Calculated properties

We ran DFT-r2SCAN on MgZnO2 (Pmc21) with Ce on 12.5% of the Zn sites (2.6×10²¹ cm⁻³) (ordered alloy, periodic array of neutral dopants, at the undoped r2SCAN lattice, no spin-orbit coupling) (remark: not checked against measurements; dopant states pin the Fermi level, so the carrier count is an estimate) and found that its mean energy of the second-lowest majority-spin Ce f level in the conduction band (above the valence band edge) is 5.36 eV, its bottom of the second-lowest majority-spin Ce f level in the conduction band (above the valence band edge) is 4.72 eV, its top of the second-lowest majority-spin Ce f level in the conduction band (above the valence band edge) is 6.37 eV, its filling of the second-lowest majority-spin Ce f level in the conduction band is 0.0 % and its share on Ce of the second-lowest majority-spin Ce f level in the conduction band is 86 %.